Ba3Au4In2 (#12) / r2SCAN / mean interatomic distance between gold and its 4 nearest neighbouring atoms: 3.010 Å